Computed values

O-O bond scission in adsorbed O2 to give 2 O* on Rh(111) precovered by 4.0 Cl nm⁻², 1.01 nm² cell / rev-vdW-DF2 / O-O distance in the transition state (breaking bond) 1.68 Å / magnitude of the transition state's imaginary frequency (rigid slab) 398 cm-1 / net Bader charge on the adsorbate in the transition state -0.89 e / zero-point correction to the forward barrier -0.04 eV